First-principles data

Formula; Space group; Case; Theory; Remark; Result
ε-TaN; P-62m; (0001)-plane biaxial strain: -1%; SevenNet-0 (machine-learned potential); -; "energy relative to the unstrained cell 2.941 meV/atom; mean in-plane stress, positive in tension -4.036 GPa"
MgZn4O5; C2/m; +0.75% uniaxial strain along [001]; rigid-ion Morse (force field); -; "energy relative to the unstrained cell 0.472 meV/atom; uniaxial stress, positive in tension 2.220 GPa"
orthorhombic ordered CdSe0.6Te0.4; Imm2; +3.38% [100]/[001] shear strain; GGA-PBE; -; "energy relative to the unstrained cell 2.333 meV/atom; shear stress 0.685 GPa"
L21 LaAg2In; -; (110)-plane biaxial strain: +3%; PET-MAD-S 1.6 (machine-learned potential); -; "energy relative to the unstrained cell 6.894 meV/atom; mean in-plane stress, positive in tension 1.616 GPa"
HfSnS4; P-3m1; +2.4% biaxial strain in the (0001) plane; PET-OMat-S+D3(BJ) (machine-learned potential); -; "energy relative to the unstrained cell 12.63 meV/atom; mean in-plane stress, positive in tension 3.597 GPa"
monoclinic TaNbO5; Pm; (001)-plane biaxial strain: +3%; PET-OMat-S (machine-learned potential); -; "energy relative to the unstrained cell 33.73 meV/atom; mean in-plane stress, positive in tension 12.09 GPa"
tetragonal Tl4PbTe3; I4/mcm; +2.25% biaxial strain parallel to (001), zero out-of-plane strain; GGA-PBEsol; -; "energy relative to the unstrained cell 6.255 meV/atom; mean in-plane stress, positive in tension 1.590 GPa"
Co6TiSiGe5; P6mm; +0.75% uniaxial strain along [0001]; MACE-MPA-0 (machine-learned potential); -; "energy relative to the unstrained cell 0.747 meV/atom; uniaxial stress, positive in tension 2.427 GPa"
orthorhombic Ti2Ta2Ru5Al; Amm2; uniaxial strain ε = +1% along [001]; GGA-PBEsol; -; "energy relative to the unstrained cell 1.223 meV/atom; uniaxial stress, positive in tension 2.837 GPa"
rhombohedral Ga2InN3; R3; uniaxial strain ε = +0.8% along [0001]; PET-OMat-S (machine-learned potential); -; "energy relative to the unstrained cell 0.667 meV/atom; uniaxial stress, positive in tension 2.076 GPa"
orthorhombic CoNiGe2; Pmc21; uniaxial strain ε = +1% along [010]; MACE-MPA-0 (machine-learned potential); -; "energy relative to the unstrained cell 0.387 meV/atom; uniaxial stress, positive in tension 0.938 GPa"
10H-ZnS; -; (10-10)-plane biaxial strain: +1.6%; Stillinger-Weber (force field); -; "energy relative to the unstrained cell 2.882 meV/atom; mean in-plane stress, positive in tension 1.437 GPa"
monoclinic WMo6C7; Cm; +2% biaxial strain parallel to (100), zero out-of-plane strain; PET-OMat-S (machine-learned potential); -; "energy relative to the unstrained cell 19.76 meV/atom; mean in-plane stress, positive in tension 14.55 GPa"
In2AlP2Sb; Imm2; +2% uniaxial strain along [001], other dimensions held; GGA-PBEsol; -; "energy relative to the unstrained cell 2.830 meV/atom; uniaxial stress, positive in tension 1.725 GPa"
ZnTe; -; (001)-plane biaxial strain: +0.5%; PET-OMat-S (machine-learned potential); -; "energy relative to the unstrained cell 0.208 meV/atom; mean in-plane stress, positive in tension 0.232 GPa"
orthorhombic ordered Zr0.5Ti0.5Si2; F222; uniaxial strain ε = +2% along [001]; PET-MAD-S 1.6 (machine-learned potential); -; "energy relative to the unstrained cell 4.719 meV/atom; uniaxial stress, positive in tension 4.834 GPa"
Fe2Pt3Ni3; P4mm; -2% uniaxial strain along [001]; MACE-MPA-0 (machine-learned potential); -; "energy relative to the unstrained cell 2.889 meV/atom; uniaxial stress, positive in tension -3.389 GPa"
LuRe6Sn6; P6/mmm; +2.4% biaxial strain in the (0001) plane; PET-OMAD-S (machine-learned potential); -; "energy relative to the unstrained cell 23.49 meV/atom; mean in-plane stress, positive in tension 8.103 GPa"
orthorhombic Ga4AlP4As; Imm2; (001)-plane biaxial strain: -1.6%; GFN1-xTB (tight binding); -; "energy relative to the unstrained cell 3.769 meV/atom; mean in-plane stress, positive in tension -1.724 GPa"
monoclinic Hf2S3O; P21; -2.4% biaxial strain parallel to (100), zero out-of-plane strain; GGA-PBE; doubtful; energy relative to the unstrained cell 15.83 meV/atom
monoclinic GaAlO3; -; +1.6% [100] uniaxial strain, lateral dimensions fixed; CHGNet 0.3.0+D3(BJ) (machine-learned potential); -; "energy relative to the unstrained cell 1.461 meV/atom; uniaxial stress, positive in tension 2.863 GPa"
rhombohedral ordered In0.5Ga0.5Se; R3m; uniaxial strain ε = +1.2% along [11-20]; SevenNet-l3i5+D3(BJ) (machine-learned potential); -; "energy relative to the unstrained cell 0.576 meV/atom; uniaxial stress, positive in tension 0.570 GPa"
orthorhombic HfZr3Ti2N6; Amm2; +3% biaxial strain parallel to (001), zero out-of-plane strain; MACE-MPA-0 (machine-learned potential); -; "energy relative to the unstrained cell 36.76 meV/atom; mean in-plane stress, positive in tension 15.80 GPa"
orthorhombic ordered Si0.5Ge0.5C7; Imm2; (100)-plane biaxial strain: +0.75%; CHGNet 0.3.0 (machine-learned potential); -; "energy relative to the unstrained cell 1.822 meV/atom; mean in-plane stress, positive in tension 5.558 GPa"
orthorhombic Si2GeO6; C222; (001)-plane biaxial strain: +1%; GGA-PBE; -; "energy relative to the unstrained cell 0.941 meV/atom; mean in-plane stress, positive in tension 1.167 GPa"
rhombohedral Li2CdMn3O8; R-3m; (11-20)-plane biaxial strain: -3%; MACE-MPA-0 (machine-learned potential); -; "energy relative to the unstrained cell 11.80 meV/atom; mean in-plane stress, positive in tension -5.408 GPa"
tetragonal ordered W0.5Mo0.5O3; P4mm; (001)-plane biaxial strain: -0.75%; PET-MAD-S 1.6 (machine-learned potential); -; "energy relative to the unstrained cell 1.775 meV/atom; mean in-plane stress, positive in tension -2.678 GPa"
trigonal Cs4Au6S5; P31m; (0001)-plane biaxial strain: +4.5%; PET-MAD-S 1.6+D3(BJ) (machine-learned potential); -; "energy relative to the unstrained cell 7.543 meV/atom; mean in-plane stress, positive in tension 0.840 GPa"
orthorhombic CaZn3O4; Amm2; (010)-plane biaxial strain: -2%; rigid-ion Morse (force field); -; "energy relative to the unstrained cell 6.417 meV/atom; mean in-plane stress, positive in tension -3.795 GPa"
rhombohedral BaPb2C2O6F2; R-3m; (10-10)-plane biaxial strain: -0.75%; rev-vdW-DF2; -; "energy relative to the unstrained cell 0.624 meV/atom; mean in-plane stress, positive in tension -0.651 GPa"
rhombohedral Ga7P3Sb4; R3m; uniaxial strain ε = -1% along [0001]; GGA-PBEsol; -; "energy relative to the unstrained cell 0.984 meV/atom; uniaxial stress, positive in tension -1.177 GPa"
trigonal InAl2P3; P3m1; +2.4% [0001]/[1-100] shear strain; PET-OMat-S (machine-learned potential); -; "energy relative to the unstrained cell 1.343 meV/atom; shear stress 0.815 GPa"